DFT results

B on Ga's site next to a vacancy of Ga in wurtzite GaN (P63mc) (charge 0, C1 symmetry, local vibrational mode: the highest of 6) was studied in PBEsol at r2SCAN's lattice (remark: the ground state's spin is unsure), where its harmonic vibrational wavenumber equals 816 1/cm.
Sc on Zr's site in monoclinic ZrO2 (P21/c) (net spin 1 μB at charge 0 and 0 μB at charge -1) was studied in r2SCAN (remark: the same atoms are lower as another defect; depends on the cell's size; the host also self-traps holes; from an extrapolated curve; such barriers missed their lab check, and real ones can be far lower), where its classical activation energy for hole capture at charge -1, from the CC diagram equals 0.04 eV and its Marcus barrier height for hole trapping at the defect with charge -1 equals 0.04 eV.
Within BEEF-vdW on rev-vdW-DF2 geometries, an ordered monolayer of the thiol C12H23F3S (R-SH → RS* + ½ H2, R = 12,12,12-trifluorododecyl) on bare Ag(111) (4.63 molecules per nm², 1 per cell) (remark: not checked against measurements; without the metal adatoms that real thiolates bind) is found to have an energy of reaction per attached molecule starting from the unfunctionalised substrate and the gas (negative if downhill) of -1.09 eV.
Within ωB97M-V//r2SCAN+rVV10, the ligand transfer F* + BCl3 → Cl* + BFCl2, which hands Cl to a top Sn atom (originally bonded to 6 F; already with 2 Cl in place of as many F) on (001) facet of SnF$_{4}$ (surface unit cell of 1.65 nm²) (remark: not checked against measurements; includes a rearrangement after desorption; the product has a lower form) is found to have an energy change on desorption of the gaseous product of 0.01 eV.
Within rev-vdW-DF2, the Cu(111)-mediated dissociation BH$_{2}$N(C(CH$_{3}$)(NCH(CH$_{3}$)$_{2}$))(CH(CH$_{3}$)$_{2}$)_ad → BHN(C(CH$_{3}$)(NCH(CH$_{3}$)$_{2}$))(CH(CH$_{3}$)$_{2}$)_ad + H_ad (remark: this method missed its lab check; a lower, chelated state may have been missed) is found to have an E$_{TS}$ − E$_{IS}$, with the adsorbed reactant as initial state of 0.64 eV.
Ga$_{As}$-Ga$_{As}$ in cubic gallium arsenide (charge 0, spin 1, about Cs symmetry, nucleus: Ga with 3 As at 2.44 to 2.45 Å and 1 Ga at 2.57 Å, 2.57 Å from the atom with the most spin, mean of 2 alike) was studied in HSE06 (remark: the ground state is unsure), where its atomic spin population (Voronoi partitioning) equals 0.222 electrons, its spin-up minus spin-down s occupation in the atom's PAW sphere equals 0.025 electrons, its p-orbital spin population in the atom's PAW sphere equals 0.164 electrons and its atomic d spin population ρ$_{d}$ (PAW sphere) equals 0.013 electrons.
Within r2SCAN, an O atom (bonded to 3 In and 1 Ga; 3.10 Å from the defect) at an O vacancy with one H 2.8 Å away (charge -1; as H on metal; the missing O was bonded to 1 In, 1 Ga and 2 Zn; the metals nearest to the vacant site are Ga at 1.5 Å, In at 1.8 Å, Zn at 2.7 Å, Zn at 2.9 Å and Zn at 3.0 Å) in In-Ga-Zn oxide (amorphous, 3:1:2 metal atomic ratio) (remark: not checked against measurements; a learned potential made the glass; it may ionize in a larger cell; metals trap two of the electrons, and in HSE06 such forms are almost never as stable as charge +1; without the cell's charged background, about 0.2 eV higher per unit of positive charge; with the core hole its sign may differ) is found to have an O 1s BE shift (initial state only) vs. mean O BE of the defect-free film of 0.47 eV and an initial-state ΔBE(O 1s) vs. the same atom without the defect of 0.09 eV.
Within LAK with a full core hole on r2SCAN geometries, an O atom (neighbours Ga at 1.93 Å (which has 4 O), Ga at 1.96 Å (4 O), Ga at 2.00 Å (5 O); 1.98 Å from the defect) at an O vacancy (charge +2; the missing O was bonded to 3 Ga; nearest metals Ga at 1.8 Å, Ga at 2.0 Å, Ga at 2.3 Å, Ga at 2.5 Å and Ga at 3.2 Å) in amorphous ternary oxide containing indium and gallium in a mole ratio of 1 to 5 (broadening = 1 eV, energy calibrated to expt. ZnO peak) (remark: such values missed their lab check; a learned potential made the glass; includes a lasting rearrangement of the glass) is found to have an E$_{onset}$ (O K-edge, σ = 0.25 Mb) of 532.53 eV, a spectral centroid E$_{c}$ of the oxygen K-edge absorption in the range 528 to 548 eV of 538.37 eV, an O K-edge XANES peak energy (peak 1 of 2) of 534.0 eV and a position of the 2nd of 2 oxygen K-edge absorption peaks of 538.1 eV.
An O atom (bonded to 2 In and 1 Ga; 3.25 Å from the defect) at an O vacancy (charge 0; the missing O was bonded to 3 In; nearest metals In at 1.6 Å, In at 1.9 Å, In at 2.3 Å, In at 3.3 Å and In at 3.5 Å) in amorphous ternary oxide containing indium and gallium in a mole ratio of 2 to 1 was studied in r2SCAN (remark: such values missed their lab check; a learned potential made the glass), where its NQCC C_Q for ¹⁷O equals 4.96 MHz and its EFG asymmetry parameter η equals 0.39.
the gas-phase reaction WCl5 + SiH3OH → W(OSiH3)Cl4 + HCl (second reactant: a molecular model of a lone silanol, in its smallest model; surface modeled: silica) was studied in PW6B95-D3(BJ)//ωB97X-D3(BJ) (remark: not checked against measurements; strong spin-orbit coupling is left out), where its enthalpy of reaction at 298 K equals -38.8 kJ/mol.
Within r2SCAN on HSE06 geometries, Zr$_{Al}$-Ge$_{Al}$ in wurtzite aluminum nitride (charge +1, spin 1/2, about Cs symmetry, nucleus: N with 1 Ge at 1.85 Å, 2 Al at 1.91 Å and 1 Zr at 2.24 Å, 2.24 Å from the atom with the most spin) (remark: this charge is never the stable one; rough, as it's sensitive to the k-mesh; in a test radical the isotropic part was over 25% off the all-electron value) is found to have a ¹⁴N isotropic hyperfine coupling constant of 4.94 MHz and a dipolar hyperfine coupling T of ¹⁴N (A∥ = A$_{iso}$ + 2T) of 0.60 MHz.
Within r2SCAN, Cr$_{i}$ in molybdenum disilicide (I4/mmm, No. 139) is found to have a Bader charge on Cr of -0.59 e, a μ(Cr) of 0 μB, a relaxation volume ΔV$_{rel}$ of 20.9 Å3, a shortest chromium-silicon distance of 2.14 Å and a shortest chromium-molybdenum distance of 2.31 Å.
Within r2SCAN+rVV10, zirconium at the coherent interface between copper (111) and bilayer hexagonal BN (1 solute per 0.66 nm², 1:1 surface unit cell match, twist angle 0°, BN strain 0.7% and 0.7%) (remark: the same calculation in r2SCAN missed its lab check; an idealized interface, with no sites tried inside the BN) is found to have a change in ideal work of separation per segregant atom, Rice-Wang thermodynamic model, segregant on the Cu fracture surface (negative if embrittling) of 0.17 eV and a change in work of separation per unit area (solute on the Cu fracture surface) of 0.04 J m⁻².
An O atom (of a hydroxyl; neighbours Zn at 1.94 Å (which has 4 O), In at 2.07 Å (6 O); H at 1.001 Å; 1.0 Å from the defect) at interstitial H (charge +1; as a hydroxyl; nearest metals Zn at 2.4 Å, Zn at 2.5 Å, In at 2.6 Å, In at 2.9 Å and Zn at 2.9 Å) in amorphous In-Zn oxide (In:Zn = 1:3) was studied in HSE06 ΔSCF on r2SCAN geometries (remark: a learned potential made the glass; includes a lasting rearrangement of the glass; without the cell's charged background, about 0.2 eV higher per unit of positive charge), where its XPS chemical shift ΔE$_{b}$ of the O 1s level relative to its mean in the defect-free film equals 0.81 eV.
Within r2SCAN ΔSCF, v$_{P}$-Cd$_{In}$ in ZB indium phosphide (charge +2, atom: P with 1 Cd at 2.48 Å and 3 In at 2.53 to 2.57 Å, 2.5 Å from the defect) (remark: such values missed their lab check, which had only other elements; one k-point can split like atoms by about 0.3 eV) is found to have a P 2p binding energy shift with respect to the pristine bulk of 0.24 eV, a P 2p initial-state CLS vs. defect-free bulk of 0.22 eV and a final-state contribution to the P 2p core-level shift relative to the perfect crystal of 0.02 eV.
F at the Rh/SiO$_{2}$ coincidence phase boundary, (111) plane of Rh against the O-terminated (0001) plane of α-quartz SiO$_{2}$ (1 solute per 0.81 nm², 13:4 surface unit cell match, twist angle 13.9°, SiO$_{2}$ strain -1.5% and -1.5%) was studied in r2SCAN (remark: this method missed its lab check; an idealized interface, with no sites tried inside the SiO2; a lower, rearranged form isn't counted; the host has moments that may be an artifact; the fracture surfaces are metastable; the bare oxygen-rich face may have a lower form), where its change in ideal work of separation per segregant atom, Rice-Wang thermodynamic model, segregant on the Rh fracture surface (negative if embrittling) equals -1.20 eV and its change in work of separation per unit area (solute on the Rh fracture surface) equals -0.24 J m⁻².
the reaction H2* + I* → HI* + H* on Al-terminated Al3Ti(110) precovered with 6.4 I per nm² (1.4 nm² surface supercell) was studied in optB88-vdW//rev-vdW-DF2 (remark: the same calculation in rev-vdW-DF2 missed its lab check on clean surfaces' barriers; the layer has a lower arrangement that the search missed; the surface itself rearranges; a reactant or product has no intact minimum), where its reverse activation energy relative to the separately adsorbed products equals 0.74 eV.
An O atom (of a hydroxyl; neighbours Zn at 1.98 Å (which has 4 O), In at 2.15 Å (5 O), In at 2.49 Å (6 O); H at 1.020 Å; 1.02 Å from the defect) at interstitial H (charge +1; as a hydroxyl; nearest metals Zn at 2.3 Å, Ga at 2.5 Å, In at 2.6 Å, Zn at 2.8 Å and In at 2.9 Å) in a-InGaZnO$_{4}$ (low density, 5.53 g/cc) was studied in r2SCAN with a full core hole (remark: such values missed their lab check; a learned potential made the glass), where its O K-edge absorption onset shift relative to the same atom without the defect equals 1.85 eV and its O K-edge XAS spectral centroid relative to that of the same atom in the absence of the defect equals 0.99 eV.
InGaZnO$_{4}$ in the R3m structure with 25% Sb occupancy of the Ga positions (dopant density 3.1×10²¹ cm⁻³) (Ga and Zn on separate crystal planes, periodically arranged neutral dopants, cell fixed to the undoped r2SCAN one, site point group m, spin-orbit interaction omitted) was studied in HSE06 on r2SCAN geometries (remark: not checked against measurements), where its calculated ⟨E$_{IB}$⟩ − E$_{V}$ of the lowest gap impurity band equals 0.08 eV, its calculated low-energy edge of the first impurity band in the forbidden gap, referenced to the valence band edge equals -0.05 eV, its calculated E$_{top}$ − E$_{VBM}$ of the lowest in-gap impurity band equals 0.17 eV, its lowest gap impurity band occupation equals 100 %, its Sb weight of the lowest impurity band in the band gap equals 0.0 % and its fraction on the neighbours of Sb of the lowest impurity band in the gap equals 44 %.
the gas-phase protolysis B(CH3)(OCH3)2 + CH3OH → B(OCH3)3 + CH4 was studied in ωB97M-V//ωB97X-D3(BJ) (remark: this method missed its lab check on activation energies), where its ΔH‡(298 K) relative to separated reactants on the singlet surface equals 136.2 kJ/mol.
Within PBEsol on HSE06 geometries, P$_{Si}$-Mg$_{Si}$ in beta-silicon nitride (charge 0, spin 1/2, about C1 symmetry, nucleus: P with 4 N at 1.57 to 1.69 Å, part of the defect, 3.56 Å from the atom with the most spin) is found to have an atomic spin population (Voronoi partitioning) of 0.001 electrons.
Within RPBE, Al on Ge's site next to interstitial F in diamond-cubic Ge (Fd-3m) (at the measured lattice, charge -2, C3v symmetry, local vibrational mode: the 2nd highest of 2, 2-fold degenerate) is found to have a harmonic wavenumber for a supercell of 64 lattice sites with single-k-point sampling of 394 1/cm.
a single Pd adatom on Zn(0001) was studied in PBEsol (remark: the same calculation in r2SCAN+rVV10 missed its lab check on barriers), where its E$_{a}$ for hopping along the fast-diffusion direction equals 0.049 eV.
An O atom (bonded to 1 Ga and 3 Zn; 2.76 Å from the defect) at an O vacancy holding two H (charge 0; as one H on metal and a hydroxyl; the missing O was bonded to 2 In and 1 Ga; nearest metals Ga at 1.9 Å, In at 2.3 Å, In at 2.5 Å, Zn at 3.2 Å and Zn at 3.8 Å) in In-Ga-Zn oxide (amorphous, 5:1:6 metal atomic ratio) was studied in r2SCAN (remark: such values missed their lab check; a learned potential made the glass; it may ionize in a larger cell), where its NQCC C_Q for ¹⁷O equals 2.35 MHz and its EFG asymmetry parameter η equals 0.30.
Ga on Ge's site next to interstitial H in rutile GeO2 (P42/mnm) (in its lowest form at each charge) was studied in DD-r2SCAN (remark: not checked against measurements), where its relaxation volume in charge state 0 equals 5.0 Å3, its rate of change of formation energy with (001) in-plane biaxial tensile strain at charge 0 equals -118 meV/%, its minimum ∂E$_{form}$/∂ε over orientations, uniaxial tension along [100] with lateral relaxation, charge state 0 equals -68 meV/% and its strain derivative of the defect formation energy for uniaxial stress along [100] (tensile strain positive), charge state 0, maximum over defect orientations equals 6 meV/%.
Within DD-PBE0 on HSE06 geometries, Hf$_{Al}$-Ge$_{Al}$ in alpha-alumina (charge +1, spin 1/2, about C3 symmetry, nucleus: Al with 6 O at 1.83 to 1.98 Å, 3.4 Å from the atom with the most spin, mean of 3 alike) (remark: this charge is never the stable one; the isotropic part lacks core polarization) is found to have a ²⁷Al isotropic hyperfine coupling constant of 4.59 MHz and a ²⁷Al anisotropic hyperfine constant b (A∥ = a + 2b) of 0.69 MHz.
aqueous H$_{2}$O$_{2}$/HCl oxidation of the Si-H bond, with Si(SiH$_{3}$)$_{2}$(OH)-H as a cluster model of silicon (nonconcerted oxidation, 3 additional explicit H₂O, 1 M preformed etchant complex) was studied in ωB97M-V/SMD//B3LYP-D4 (remark: this method missed its lab check), where its ΔG(separated reactants → reactant complex) at 25 °C equals 20.4 kJ/mol, its free energy of TS1 (Si–O formation with H transfer) relative to the isolated reactants at 25 °C equals 40.3 kJ/mol, its ΔG for forming the first intermediate, an adduct, from the separate reactants at 25 °C equals 40.3 kJ/mol, its ΔG of TS2 vs. separated reactants (H transfer, 25 °C) equals 47.5 kJ/mol, its ΔG(separated reactants → adduct Int2) at 25 °C equals 37.1 kJ/mol and its Gibbs energy of the third transition state relative to the separated reactants (H-O forms, Si-H breaks, O-O breaks and 3 H transfers, 25 °C) equals 104.8 kJ/mol.
boron arsenide (F-43m, No. 216) (relaxed (111)[11-2] shear, constant hydrostatic P = 8 GPa, stress and strain measured from the pressurized state) was studied in r2SCAN (remark: on a k-mesh that may miss the band edges), where its calculated band gap at 38.5% shear strain equals 0.00 eV, its calculated band gap at 42% shear strain equals 0.00 eV, its calculated band gap at 45.5% shear strain equals 0.00 eV, its calculated band gap at 49% shear strain equals 0.00 eV, its calculated band gap at 52.5% shear strain equals 0.00 eV and its calculated band gap at 56% shear strain equals 0.00 eV.
The reaction Al(acac)2* + F* + Hacac(g) → Al(acac)3* + HF(g) at a top Al atom (originally bonded to 6 F) on sixfold-coordinated site on the α-AlF$_{3}$ (01-12) surface (surface unit cell of 1.92 nm²) was studied in rev-vdW-DF2//r2SCAN+rVV10 (remark: not checked against measurements; a state may be metastable; crowded by its periodic images), where its ligand-uptake reaction energy equals 0.83 eV.
Within ωB97X-D3(BJ), the reactant-side complex (gas-phase protolysis, Ta(CH$_{3}$)$_{3}$Cl$_{2}$ + CH$_{3}$SH → Ta(CH$_{3}$S)(CH$_{3}$)$_{3}$Cl + HCl) (calculated as a singlet) is found to have a d(H–Cl) for the bond formed by the reaction of 3.41 Å and a H-Cl Mayer bond order (bond formed by the reaction) of 0.00.
Within ωB97X-D3(BJ), the insertion YCl$_{3}$(g) + SiF$_{2}$(g) → Y(SiClF$_{2}$)Cl$_{2}$(g) (remark: the bond is only partly broken in the product) is found to have a distance in the product between the formerly bonded Y and Cl atoms of 2.60 Å, an Y-Cl Mayer BO (cleaved bond, product) of 0.57, a d(Y–Si) of the new bond in the product of 2.81 Å, a BO_Mayer(Y–Si) of the new bond in the product of 0.67, a d(Si–Cl) of the new bond in the product of 2.36 Å and a BO_Mayer(Si–Cl) of the new bond in the product of 0.62.
Within r2SCAN+rVV10, layered hexagonal (held flat) AlN with Y on 33.3% of the cation sites (clamped to the wurtzite phase's (0001) plane at -1% biaxial strain, one quasi-random Al32Y16N48 cell) is found to have a Bader charge of Al (average) of 2.49 e, a Bader charge of Y (average) of 1.95 e and a Bader charge of N (average) of -2.31 e.